We ran PET-OMAD-S (machine-learned potential) on shandite-type Ni₃S₂Tl₂ (-1.5% isotropic strain within the (10-10) plane) and found that its cell volume per atom is 16.3 Å^3/atom.